Sr$_{2}$Bi$_{2}$O$_{4}$BrCl in Amm2 was studied in r2SCAN (remark: doubtful: it includes the strain energy of another functional's geometry), where its E$_{mix}$ (ref. SrBiO$_{2}$Br and SrBiO$_{2}$Cl, both Cmcm) equals 2.280 meV/atom.